BEEF-vdW against the same structure run on zircon-type YAsO4 (space group I4_1/amd, tetragonal), compare: structure finished: energy above the lower-energy structure in the trial report (BEEF-vdW) = -28 meV atom⁻¹
BEEF-vdW against the same structure run on 1T-PdSe2 (space group P-3m1, trigonal), compare: structure finished: energy above the lower-energy structure in the trial report (BEEF-vdW) = 28 meV atom⁻¹
BEEF-vdW against the same structure run on SrCdO2 (space group Cmmm), compare: structure finished: energy above the lower-energy structure in the trial report (BEEF-vdW) = 12 meV atom⁻¹
BEEF-vdW against the same structure run on LiTlO2 (space group I4_1/amd, tetragonal), compare: structure finished: energy above the lower-energy structure in the trial report (BEEF-vdW) = 57 meV atom⁻¹